ordered ZnSe₀.₂₅S₀.₇₅ (space group P4̄3m), Na-for-Zn substitution (Na_Zn), chemically ordered alloy, growth conditions giving the lowest formation energy, Δμ(Na) = -1.93 eV, Δμ(Zn) = -1.64 eV with respect to elemental Na and Zn | r²SCAN with HSE06 band edges + a polaron self-interaction correction (remark: not checked against measurements) | E_form at the VBM (q = 0): 1.67 eV
indium antimonide-I, Re-for-In substitution (Re_In), under the most favourable growth conditions for the dopant, Δμ_Re = 0 eV and Δμ_In = -0.41 eV relative to the elemental phases | r²SCAN+rVV10 with HSE06 band edges (remark: an unsure finite-size correction; not checked against measurements) | E_form at the VBM (q = +1): 3.06 eV | E_form at the VBM (q = 0): 3.20 eV | E_form at the VBM (q = -1): 4.03 eV | formation energy with the Fermi level at midgap: 3.20 eV
lead zirconate (PbZrO₃) (space group Pbam), P interstitial (Pᵢ), dopant-favourable growth limit, μ_P − μ_P(elemental) = -3.52 eV | r²SCAN with HSE06 band edges (remark: a lower state may be missing; not checked against measurements) | E_form at the VBM (q = -2): 13.15 eV | E_form at the VBM (q = -3): 15.03 eV
ordered Mg₀.₇₅Cd₀.₂₅Te (space group P4̄3m), Au-for-Cd substitution (Au_Cd), ordered alloy, chemical potentials vs. elemental references: 0 eV (Au), 0 eV (Cd) | r²SCAN+rVV10 with HSE06 band edges (remark: an unsure finite-size correction; not checked against measurements) | E_form at the VBM (q = +3): 2.62 eV
ScAl7N8 (space group Cm), interstitial Ar, an ordered alloy, in the growth that favours it most, with chemical potentials relative to the elements of 0 eV for Ar | r²SCAN with HSE06 band edges (remark: a lower state may be missing; the guest may have taken a host atom's site; not converged with the cell's size; not checked against measurements) | E_form at the VBM (q = +2): 5.35 eV
ordered In₀.₅Al₀.₅P (space group P4̄m2), W-for-In substitution (W_In), under the most favourable growth conditions for the dopant, Δμ_W = -0.09 eV and Δμ_In = 0 eV relative to the elemental phases | r²SCAN with HSE06 band edges (remark: the defect may not keep this charge in a larger cell; not checked against measurements) | E_form at the VBM (q = +3): 1.89 eV
ordered Hf₀.₅Zr₀.₅O₂ (space group P1̄), Pt-for-Zr substitution (Pt_Zr), chemically ordered alloy, growth conditions giving the lowest formation energy, Δμ(Pt) = 0 eV, Δμ(Zr) = -9.04 eV with respect to elemental Pt and Zr | r²SCAN with HSE06 band edges (remark: an unsure finite-size correction; not checked against measurements) | E_form at the VBM (q = -4): 16.37 eV
cristobalite-like germanium diselenide (space group I4̄2d), Bi-for-Se substitution (Bi_Se), under the most favourable growth conditions for the dopant, Δμ_Bi = -0.46 eV and Δμ_Se = -0.42 eV relative to the elemental phases | r²SCAN+rVV10 with HSE06 band edges (remark: not converged with the cell's size; not checked against measurements) | E_form at the VBM (q = +2): 0.79 eV | E_form at the VBM (q = +1): 0.25 eV | E_form at the VBM (q = 0): 1.29 eV | E_form at the VBM (q = -1): 2.94 eV | formation energy with the Fermi level at midgap: 1.29 eV
wurtzite beryllium oxide (space group P6₃mc), Au interstitial (Auᵢ), dopant-favourable growth limit, μ_Au − μ_Au(elemental) = 0 eV | r²SCAN with HSE06 band edges (remark: a lower state may be missing; not checked against measurements) | E_form at the VBM (q = +1): 7.67 eV | E_form at the VBM (q = 0): 13.64 eV | formation energy with the Fermi level at midgap: 12.46 eV
monoclinic hafnium oxide, Fe-for-Hf substitution (Fe_Hf), under the most favourable growth conditions for the dopant, Δμ_Fe = -2.59 eV and Δμ_Hf = -9.21 eV relative to the elemental phases | r²SCAN with HSE06 band edges (remark: not checked against measurements) | E_form at the VBM (q = +1): 1.13 eV | E_form at the VBM (q = 0): 2.13 eV | E_form at the VBM (q = -1): 3.27 eV | E_form at the VBM (q = -2): 6.96 eV | E_form at the VBM (q = -3): 12.59 eV | formation energy with the Fermi level at midgap: 0.43 eV
normal spinel Al2MgO4, Bi incorporated on the Al sublattice, growth conditions chosen to minimise the dopant's formation energy, chemical potentials of -1.56 eV (Bi) and -6.77 eV (Al) referenced to the elements | r²SCAN with HSE06 band edges (remark: an unsure finite-size correction; not checked against measurements) | E_form at the VBM (q = +2): -1.84 eV | E_form at the VBM (q = -3): 22.61 eV | E_form at the VBM (q = -4): 30.22 eV
zinc-blende ZnS (space group F4̄3m), Pt interstitial (Ptᵢ), dopant-favourable growth limit, μ_Pt − μ_Pt(elemental) = -0.2 eV | r²SCAN with HSE06 band edges (remark: a lower state may be missing; not checked against measurements) | E_form at the VBM (q = +2): 1.44 eV | E_form at the VBM (q = +1): 1.80 eV | E_form at the VBM (q = 0): 2.66 eV | formation energy with the Fermi level at midgap: 2.66 eV
ordered Mg₀.₂₅Zn₀.₇₅Se (space group P4̄3m), Ta-for-Zn substitution (Ta_Zn), chemically ordered alloy, growth conditions giving the lowest formation energy, Δμ(Ta) = -0.07 eV, Δμ(Zn) = -0.24 eV with respect to elemental Ta and Zn | r²SCAN with HSE06 band edges (remark: an unsure finite-size correction; not checked against measurements) | E_form at the VBM (q = +3): -1.01 eV
bixbyite scandium oxide, Ce-for-Sc substitution (Ce_Sc), substitutional 8a site bonded to 6 O, mean bond length at the site 2.12 Å, chemical-potential limit that minimises the formation energy, μ_Ce − μ_Ce(elemental) = 0 eV, μ_Sc − μ_Sc(elemental) = -0.32 eV | r²SCAN with HSE06 band edges (remark: not checked against measurements) | E_form at the VBM (q = +1): -2.35 eV | E_form at the VBM (q = 0): 1.18 eV | formation energy with the Fermi level at midgap: 0.49 eV
ordered AlSb₀.₁₂₅As₀.₈₇₅ (space group F4̄3m), I-for-As substitution (I_As), ordered alloy, Wyckoff position 4b coordinated by 4 Al atoms at 2.48 Å on average, in the growth limit that minimizes the defect formation energy, with I and As chemical potentials of -1.06 and -1.25 eV referenced to the pure elements | r²SCAN with HSE06 band edges (remark: not converged with the cell's size; not checked against measurements) | E_form at the VBM (q = +2): 0.12 eV | E_form at the VBM (q = +1): 1.50 eV | E_form at the VBM (q = 0): 2.91 eV | formation energy with the Fermi level at midgap: 1.77 eV
sinoite (disilicon dinitride oxide), Mo-for-Si substitution (Mo_Si), using elemental reference phases for the atomic chemical potentials | HSE (remark: a hybrid suits this metal reservoir poorly; not checked against measurements) | E_form at the VBM (q = -4): 26.33 eV
ordered In₀.₁₂₅Al₀.₈₇₅N (space group Cm), Pd-for-In substitution (Pd_In), atomically ordered alloy, each species in equilibrium with its pure elemental phase | HSE (remark: a hybrid suits this metal reservoir poorly; not checked against measurements) | E_form at the VBM (q = -2): 9.46 eV | E_form at the VBM (q = -3): 13.79 eV
zinc-blende aluminum antimonide, Sr-for-Al substitution (Sr_Al), under the most favourable growth conditions for the dopant, Δμ_Sr = -2.3 eV and Δμ_Al = -0.42 eV relative to the elemental phases | r²SCAN+rVV10 with HSE06 band edges (remark: not converged with the cell's size; not checked against measurements) | E_form at the VBM (q = +1): 2.41 eV | E_form at the VBM (q = -1): 3.34 eV | formation energy with the Fermi level at midgap: 2.46 eV
zinc-blende ZnSe (space group F4̄3m), Ar interstitial (Arᵢ), dopant-favourable growth limit, μ_Ar − μ_Ar(elemental) = 0 eV | r²SCAN with HSE06 band edges (remark: a lower state may be missing; not checked against measurements) | E_form at the VBM (q = +2): 2.69 eV | E_form at the VBM (q = +1): 3.52 eV | E_form at the VBM (q = 0): 3.92 eV | formation energy with the Fermi level at midgap: 3.92 eV
ordered In₀.₂₅Al₀.₇₅As (space group P4̄3m), Pd-for-Al substitution (Pd_Al), chemically ordered alloy, growth conditions giving the lowest formation energy, Δμ(Pd) = -0.75 eV, Δμ(Al) = -1.11 eV with respect to elemental Pd and Al | r²SCAN with HSE06 band edges (remark: not checked against measurements) | E_form at the VBM (q = +2): 1.70 eV | E_form at the VBM (q = +1): 1.65 eV | E_form at the VBM (q = 0): 2.17 eV | E_form at the VBM (q = -1): 3.09 eV | E_form at the VBM (q = -2): 4.69 eV | E_form at the VBM (q = -3): 6.87 eV
ordered Ga₀.₅Al₀.₅Sb (space group P4̄m2), Ge-for-Sb substitution (Ge_Sb), chemically ordered alloy, growth conditions giving the lowest formation energy, Δμ(Ge) = 0 eV, Δμ(Sb) = -0.41 eV with respect to elemental Ge and Sb | r²SCAN+rVV10 with HSE06 band edges + a hydrogenic model with r²SCAN's band mass (remark: not checked against measurements) | E_form at the VBM (q = 0): 0.68 eV
wurtzite cadmium sulfide, Er-for-Cd substitution (Er_Cd), under the most favourable growth conditions for the dopant, Δμ_Er = -3.6 eV and Δμ_Cd = 0 eV relative to the elemental phases | r²SCAN+rVV10 with HSE06 band edges + a hydrogenic model with r²SCAN's band mass (remark: the guest's 4f shell is frozen; not checked against measurements) | E_form at the VBM (q = 0): 1.34 eV
B-tantalum pentoxide, Fe-for-Ta substitution (Fe_Ta), under the most favourable growth conditions for the dopant, Δμ_Fe = -2.59 eV and Δμ_Ta = -8.07 eV relative to the elemental phases | r²SCAN with HSE06 band edges (remark: not checked against measurements) | E_form at the VBM (q = +1): 1.87 eV | E_form at the VBM (q = 0): 2.77 eV | E_form at the VBM (q = -1): 4.39 eV | E_form at the VBM (q = -2): 6.01 eV | E_form at the VBM (q = -3): 9.84 eV | formation energy with the Fermi level at midgap: 1.27 eV
hexagonal lanthanum oxide (space group P3̄m1), Zn interstitial (Znᵢ), using elemental reference phases for the atomic chemical potentials | HSE (remark: a lower state may be missing; not checked against measurements) | E_form at the VBM (q = -1): 8.88 eV
silicon carbodiimide nitride (Si₂CN₄) (space group Aea2), Au-for-Si substitution (Au_Si), at chemical potentials of 0 eV (Au) and -2.98 eV (Si) with respect to the elemental reference phases | r²SCAN with HSE06 band edges (remark: the host itself is unstable; the chemical potentials are unsure; not converged with the cell's size; an unsure finite-size correction; not checked against measurements) | E_form at the VBM (q = +3): 4.96 eV | E_form at the VBM (q = -3): 14.89 eV
indium gallium zinc oxide (ZnInGaO₄) (space group R3m), Sr-for-Ga substitution (Sr_Ga), under the most favourable growth conditions for the dopant, Δμ_Sr = -5.3 eV and Δμ_Ga = -3.76 eV relative to the elemental phases | r²SCAN with HSE06 band edges (remark: not converged with the cell's size; not checked against measurements) | E_form at the VBM (q = +1): 3.23 eV
rutile germanium dioxide, Co interstitial (Coᵢ), dopant-favourable growth limit, μ_Co − μ_Co(elemental) = 0 eV | r²SCAN with HSE06 band edges (remark: a lower state may be missing; not checked against measurements) | E_form at the VBM (q = +2): -1.82 eV | E_form at the VBM (q = +1): 1.07 eV | formation energy with the Fermi level at midgap: 1.94 eV
Al₃YN₄ (space group Cm), Ce-for-Al substitution (Ce_Al), ordered alloy, substitution at a 2a site surrounded by 4 nitrogen atoms on average 1.96 Å away, grown to best favour this substitution, with cerium and aluminum chemical potentials of -2.37 and -2.23 eV referenced to the pure elements | r²SCAN with HSE06 band edges (remark: the host itself is unstable; the chemical potentials are unsure; not converged with the cell's size; not checked against measurements) | E_form at the VBM (q = +1): -1.29 eV | E_form at the VBM (q = 0): 0.67 eV | E_form at the VBM (q = -1): 4.33 eV | formation energy with the Fermi level at midgap: 0.56 eV
ordered Mg₀.₅Zn₀.₅Se (space group P4̄m2), Br-for-Se substitution (Br_Se), chemically ordered alloy, growth conditions giving the lowest formation energy, Δμ(Br) = -1.92 eV, Δμ(Se) = -1.66 eV with respect to elemental Br and Se | r²SCAN+rVV10 with HSE06 band edges + a hydrogenic model with r²SCAN's band mass (remark: not checked against measurements) | E_form at the VBM (q = 0): 1.74 eV